DFT results

Q: What does LDA give for ZnLiF3 (Pnma)?
A: The theoretical band gap is 4.41 eV.